With r²SCAN, we obtain for Ti5Si3 (space group P63/mcm) (Mn5Si3-type structure, in tension along [2-1-10], other stresses relaxed) (remark: run without spin, though a magnetic state lies lower at the highest stress) a lowest Γ-point optical phonon frequency at 17.5% tension (imaginary given as negative) of 2.90 THz.
Calculations on a manganese-for-silicon substitution in β-SiC (3C polytype, charge +1, spin 1, about Td symmetry, nucleus: Mn with 4 C at 1.92 Å, part of the defect and with the most spin) with HSE06 (remark: may be spin-contaminated) yield a Voronoi spin population of the atom of 2.759 electrons, an integrated s spin density inside the atomic PAW sphere of 0.023 electrons, a p-projected spin magnetization within the atom's PAW sphere of -0.039 electrons and a d-orbital spin population in the atom's PAW sphere of 2.709 electrons.
With r²SCAN, we obtain for a Zn atom (bonded to 4 O; 3.28 Å from the defect) at interstitial H (charge -1; as H on metal; nearest metals Zn at 1.6 Å, Zn at 1.7 Å, Ga at 2.5 Å, Zn at 2.5 Å and Ga at 3.0 Å) in amorphous 2:1:3 indium-gallium-zinc oxide (remark: such values missed their lab check; a learned potential made the glass; usually not the lowest form at this charge) a QCC C_Q for Zn-67 of 22.3 MHz and a quadrupolar asymmetry of 0.34.
With PBEsol (partly with r2SCAN force constants) + T-matrix and Boltzmann transport, we obtain for a lithium-for-indium substitution in ZnInGaO4 (space group R3m, no. 160) (ordered model, charge -2, no free-carrier scattering, 1e20 defects/cm³) (remark: the same calculation in r2SCAN missed its lab check on dopants that give free carriers; the defect's scattering is probably a little low; the real, disordered material conducts heat much less well; rough, as an atom is too loosely held to be harmonic) a mean inverse phonon lifetime at 0.5 THz from defect-induced force-constant changes alone of 0.075 ns⁻¹ and a mean inverse phonon lifetime at 1.5 THz from defect-induced force-constant changes alone of 39 ns⁻¹.
Calculations on Nb migration by the vacancy mechanism in Au (space group Fm-3m) (path: the lowest for long-range travel, on Au's site, paired with a vacancy of Au) with r²SCAN (remark: the same calculation in PBEsol missed its lab check) yield a lowest principal component of the activation elastic dipole tensor, transition state minus the orientation average of the ground state (positive if the crystal expands) of 1.0 eV, a ΔP2 (ΔP1 ≤ ΔP2 ≤ ΔP3), principal values of the saddle-point elastic dipole minus the orientation-averaged ground-state dipole, positive = expansive of 1.6 eV and a largest eigenvalue of ΔPij = Pij(saddle) − ⟨Pij(ground state)⟩ averaged over orientations (positive for lattice expansion) of 8.0 eV.
With HSE06+D3(BJ)//r2SCAN+rVV10, we obtain for Ru_4 on clean monoclinic WO3(001) (unreacted with the surface) (remark: the same calculation in r2SCAN+rVV10 missed its lab check; the program warned about an electronic state; the flat form isn't level) a heaped or upright form energy, taken relative to the flat-lying form of 0.85 eV.
Calculations on Ta substituting for Al at the Σ3 (111)[1-10] symmetric tilt grain boundary in CsCl-type RuAl (one solute atom per 0.62 nm²) with r²SCAN (remark: not checked against measurements) yield a solute binding energy at the most stable site relative to a substitutional site in bulk RuAl, negative if bound of 0.62 eV.
Calculations on O-precovered Ir(111)-(2×2) (¼ ML, fcc hollows) after F uptake of 11.8 per nm² (1.02 nm² cell) with r2SCAN+rVV10 (remark: a rebuilt layer, which a real surface needn't reach; from a provisional projection; r2SCAN+rVV10's magnetism here may be an artefact) yield a mean pre-modification ICOHP of the unbroken back bonds to O for a lifted surface Ir atom that binds 3 added F of -3.41 eV and a mean ICOHP of unbroken Ir–O backbonds after surface modification (lifted surface Ir bound to 3 added F) of -4.40 eV.
With PBEsol on rescaled r2SCAN geometries, we obtain for the substitutional-interstitial Cl-O pair (Cl on the Mo site) in Mo (space group Im-3m, no. 229) (108-site supercell) (remark: not checked against measurements; the interaction reaches far, so further shells and periodic images may matter) an Eb of the most stable configuration found (Eb > 0 for attraction) of 1.924 eV.
Calculations on a platinum–indium defect pair (Pt_Si–In_Si) in diamond cubic Si (space group Fd-3m, no. 227) (net spin 1 μB at charge 0 and 0 μB at charge -1) with HSE06 (remark: such values missed their lab check) yield a relaxation energy in charge state 0, from the equilibrium geometry of charge state -1 of 0.15 eV, a HR factor, q = 0, starting at the q = -1 geometry of 11, an effective mode energy in charge state 0, one-dimensional 0/-1 configuration coordinate of 13 meV, a relaxation energy in charge state -1, from the equilibrium geometry of charge state 0 of 0.17 eV, a HR factor, q = -1, starting at the q = 0 geometry of 13 and an effective mode energy in charge state -1, one-dimensional 0/-1 configuration coordinate of 13 meV.
With r2SCAN+rVV10, we obtain for substitutional Cl on a Si site at the tetragonal MoSi2(110)/bilayer-graphene coincidence interface (substituting on the most compressed Si site, one solute atom per 0.71 nm², matched at 4:13 surface cells, rotated by 13.9°, graphene strained by 2.1% and 1.8%) (remark: not checked against measurements; an idealized interface, with no sites tried inside the graphene) a solute segregation energy, referenced to a substitutional site in bulk MoSi2 (negative values favour segregation) of -0.41 eV.
Calculations on the dissociation of SiH2Br* into SiHBr* and H* on the Si-terminated HfSi(210) surface (lattice parameters b < c < a) with optB88-vdW//rev-vdW-DF2 (remark: not checked against measurements) yield a ΔE_rxn (species adsorbed separately) of 0.13 eV.
Calculations on C on Al's site next to Ca on Al's site in α-Al2O3 (space group R-3c) (charge +1, spin 1/2, about C1 symmetry, nucleus: Al with 6 O at 1.84 to 1.97 Å, 3.85 Å from the atom with the most spin) with PBEsol on HSE06 geometries (remark: a lower, rearranged state exists; the sign means little, as η is near 1) yield a ²⁷Al nuclear quadrupole coupling constant (NQCC) of 1.91 MHz.
With r2SCAN on HSE06 geometries, we obtain for an osmium-for-zirconium substitution in monoclinic ZrO2 (space group P21/c, no. 14) (charge +2, spin 1, about C1 symmetry) a total spin population on the O atoms of 0.70 electrons, a total spin population on the Os atoms of 1.27 electrons and a total spin population on the Zr atoms of 0.03 electrons.
Calculations on a surface Co atom (bonded to H and 9 Co; level with the adsorbate-free surface's top heavy atom; one of 2 alike) beside the adsorbed product of the step B2H6 → H* + B2H5* (B2H6 dissociates at its B-H bond) on adsorbate-free Co(0001) (coverage 1.19 per nm²) with RPBE ΔSCF on r2SCAN+rVV10 geometries (remark: its lab check passed, but had no case like this; its calibration, in a metal, may not carry over; the product may have lower forms; about the mean of a spin-split line) yield a Co 2p3/2 core-level binding energy relative to EF (calibrated against one experimental peak) of 778.16 eV.
With r2SCAN+rVV10, we obtain for the etch step (*O)3Si(CH3) + HF(g) + NH3(g) → (*O)2SiF(CH3) + *OH + NH3(g) (HF breaking the Si-O back bond, with NH3 as the proton's relay) on α-cristobalite SiO2(101) with 4.9 × 10¹⁴ Si-CH3 cm⁻² (1.63 nm² cell) a ZPE correction to the coadsorption energy of both molecules before reaction of 0.16 eV and a zero-point vibrational energy (ZPVE) correction to the reaction energy, with reactants and products at infinite separation of 0.11 eV.
With r²SCAN, we obtain for an O atom (bonded to 4 Zn; 3.74 Å from the defect) at interstitial H (charge -1; as a hydroxyl; nearest metals Zn at 2.3 Å, In at 2.5 Å, Zn at 2.5 Å, Zn at 2.7 Å and In at 3.0 Å) in amorphous indium zinc oxide with an atomic In:Zn ratio of 1:1 (remark: such values missed their lab check; a learned potential made the glass; it may ionize in a larger cell; metals trap two of the electrons, and in HSE06 such forms are almost never as stable as charge +1; includes a lasting rearrangement of the glass) a ¹⁷O quadrupole coupling constant (C_Q) of -2.46 MHz and a quadrupolar asymmetry of 0.53.
With r²SCAN, we obtain for an O atom (bonded to 3 In and 1 Ga; 4.00 Å from the defect) at interstitial H (charge +1; as a hydroxyl; nearest metals In at 2.6 Å, Ga at 2.6 Å, Ga at 2.7 Å, In at 2.9 Å and In at 2.9 Å) in amorphous indium gallium oxide with an atomic In:Ga ratio of 3:1 (remark: such values missed their lab check; a learned potential made the glass) a ¹⁷O quadrupole coupling constant (C_Q) of 1.56 MHz and a quadrupolar asymmetry of 0.74.
Calculations on the etch step *TiF + *O + HF(g) + H2O(g) → *TiF-F + *O-H + H2O(g) (HF splitting its H-F bond over TiF and O, with H2O as the proton's relay) on rutile TiO2(110) after surface fluorination to a terminal F coverage of 5.2/nm² and a bridging F coverage of 5.2/nm² (1.15 nm² cell) with ωB97M-V//r2SCAN+rVV10 (remark: not checked against measurements; sensitive to the slab's thickness; the surface is metastable, as it has a lower form) yield a total binding energy of the two co-adsorbed molecules before reaction (negative if bound) of -0.79 eV and an E_rxn, isolated reactants to isolated products of 0.75 eV.
With DD-PBE0 on HSE06 geometries, we obtain for a vacancy–carbon defect pair (v_B–C_N) in BN (space group F-43m, no. 216) (charge -1, spin 1/2, about Cs symmetry, nucleus: B with 4 N at 1.52 to 1.59 Å, 1.52 Å from the atom with the most spin, mean of 2 alike, the lower in isotropic coupling's size of 2 such) an isotropic component of the boron-11 hyperfine interaction of -10.7 MHz, a ¹¹B anisotropic hyperfine constant b (A∥ = a + 2b) of 2.53 MHz, a ¹¹B nuclear quadrupole coupling eQV_zz/h of -0.52 MHz and a Voronoi spin population of the atom of 0.000 electrons.
With harmonic transition-state theory on r2SCAN+rVV10//rev-vdW-DF2, we obtain for the reaction Zr(C2H5)CpCl2* + H* → ZrCpCl2* + C2H6* on Al-terminated D023-ZrAl3(110) (remark: the same calculation in rev-vdW-DF2 missed its lab check on barriers; the barrier may be far too high, as the path may not begin at the reactant's lowest pose; the path may not begin at the reactant's pose) a lg(k_rev/s⁻¹) at 300 °C, site-normalised, unit coverages of -1.4.
Calculations on a Ga atom (bonded to 4 O; 3.35 Å from the defect) at an O vacancy holding one H (charge -1; as H on metal; the missing O was bonded to 1 Ga and 3 Zn; nearest metals Ga at 1.8 Å, Zn at 2.1 Å, Zn at 2.2 Å, Zn at 2.8 Å and Zn at 3.2 Å) in amorphous Ga-Zn oxide (Ga:Zn = 1:2) with LAK on r2SCAN geometries (remark: such values missed their lab check; a learned potential made the glass; metals trap two of the electrons, and in HSE06 such forms are almost never as stable as charge +1) yield a ⁷¹Ga NMR quadrupolar coupling parameter C_Q of 20.9 MHz.
With r²SCAN, we obtain for sulfur at an interstitial site in Ni3Si (space group Pm-3m, no. 221) (most stable site, S next to 6 Ni and 2 Si) a QTAIM atomic charge q(S) of -1.02 e and a S Bader volume of 12.7 Å³.
Calculations on a Ga atom (bonded to 4 O; 3.96 Å from the defect) at an O vacancy (charge +2; the missing O was bonded to 2 Ga and 1 Zn; nearest metals Ga at 2.3 Å, Zn at 2.3 Å, Ga at 2.4 Å, Ga at 3.1 Å and Ga at 3.4 Å) in amorphous gallium zinc oxide with an atomic Ga:Zn ratio of 2:1 with r²SCAN (remark: not checked against measurements; a learned potential made the glass; without the cell's charged background, about 0.2 eV higher per unit of positive charge; with the core hole its sign may differ) yield an initial-state Ga 1s core-level binding energy shift relative to the Ga average in the defect-free film of 0.15 eV and a change in the atom's initial-state Ga 1s binding energy on introducing the defect of 0.31 eV.
Calculations on the dissociation of Al(CH3CH(CH2)CH3)2(Cp)* into Al(CH3CH(CH2)CH3)(Cp)* and CH3CH(CH2)CH3* on Al/Co-terminated CoAl(110) with optB88-vdW//rev-vdW-DF2 (remark: the same calculation in rev-vdW-DF2 missed its lab check; an adsorbate's ring lies on the surface, and has nearly left its metal) yield an ETS − EIS, with the adsorbed reactant as initial state of 0.41 eV.
Calculations on a Ga atom (bonded to 4 O; 3.87 Å from the defect) at an O vacancy holding one H (charge +1; as H on metal; the missing O was bonded to 3 Ga; nearest metals Ga at 1.5 Å, Ga at 1.9 Å, Ga at 3.4 Å, Ga at 3.6 Å and Ga at 3.6 Å) in amorphous In-Ga oxide (In:Ga = 1:5) with r²SCAN (remark: such values missed their lab check; a learned potential made the glass; includes a lasting rearrangement of the glass) yield a ⁷¹Ga NMR quadrupolar coupling parameter C_Q of 21.9 MHz and a quadrupolar asymmetry of 0.73.
Calculations on the reaction Hf* + 4 F* + 2 SiI4(g) → HfF2I2(g) + 2 SiFI3(g) at the added Hf atom (originally bonded to 6 F) on HfF4 (100) with one HfF4 unit added (1.52 nm² cell) with ωB97M-V//r2SCAN+rVV10 (remark: r2SCAN+rVV10 missed its lab check on which materials etch) yield an overall reaction energy per removed atom of 1.67 eV.
Calculations on an O atom (bonded to 2 In and 1 Ga; 1.74 Å from the defect) at interstitial H (charge +1; as a hydroxyl; nearest metals Zn at 2.4 Å, Ga at 2.5 Å, Zn at 2.5 Å, In at 2.9 Å and In at 3.1 Å) in amorphous 3:2:1 indium-gallium-zinc oxide with r²SCAN (remark: not checked against measurements; a learned potential made the glass; without the cell's charged background, about 0.2 eV higher per unit of positive charge; with the core hole its sign may differ) yield an initial-state O 1s core-level binding energy shift relative to the O average in the defect-free film of -0.33 eV and a change in the atom's initial-state O 1s binding energy on introducing the defect of 0.30 eV.
With ωB97M-V/SMD//B3LYP-D4, we obtain for the intermediate of H2SO5-mediated oxidation of the Si–Ge bond of SiH2(OH)–GeH3, a cluster model of SiGe, in water (3 further explicit waters, etchant at 1 mol/L, its parts already together, multistep oxidation; at this point: adduct) a Wiberg index of the scissile Si–Ge bond to the leaving group of 0.96, a partial charge on the central Si from IAO population analysis of 0.84 e and a net atomic charge of the leaving Ge from IAO population analysis of 0.18 e.
Calculations on one H2O molecule in ZnSnO3 in the amorphous state with r2SCAN on r2SCAN+rVV10 geometries (remark: not checked against measurements; a learned potential made the glass; for the intact gas, which may also react with the glass; may be too low, as a cell with no path isn't counted) yield a barrier to permeation (highest point of the easiest path through the glass, relative to the free gas, median from one cell) of 2.82 eV.
With r2SCAN with semicore states, we obtain for a Ga atom (bonded to 5 O at 1.90 to 1.96 Å) in amorphous gallium zinc oxide with an atomic Ga:Zn ratio of 5:1 (defect-free, quenched sample 3) (remark: such values missed their lab check; a learned potential made the glass) a ⁷¹Ga NMR quadrupolar coupling parameter C_Q of 20.5 MHz.
With RPBE//rev-vdW-DF2, we obtain for Rh(Me-amd)(CO)2 adsorbed on Rh(111) precovered with 5.7 NH per nm² (1.57 nm² cell, Me-amd: N,N'-dimethylacetamidinate) (remark: the same calculation in rev-vdW-DF2 missed its lab check on clean surfaces) an adsorption energy ΔE_ads (exothermic negative) of -0.26 eV.